Calculated properties

Within optB88-vdW//rev-vdW-DF2, Mo(CO)3 on the (321) surface of molybdenum (remark: the same calculation in rev-vdW-DF2 missed its lab check) is found to have a formation energy ΔE_f with respect to solid molybdenum and gaseous CH4, H2O and H2 of 1.78 eV.
BN on the (0001) surface of ruthenium was studied in r2SCAN+rVV10//rev-vdW-DF2 (remark: the same calculation in rev-vdW-DF2 missed its lab check), where its E_form (ref. BH3(g), NH3(g), H2(g)) equals -1.20 eV.
Within HSE, F occupying the oxygen site in a-InGaZnO4 (original site bonds O–Ga 1.81 Å, O–Zn 2.00 Å, O–In 2.10 Å, E_F = E_CBM, chemical potentials from ½F2 and ½O2) (remark: a learned potential made the glass; not checked against measurements; one site in one model; includes a lasting rearrangement of the glass) is found to have a formation energy at charge -1 of 0.79 eV.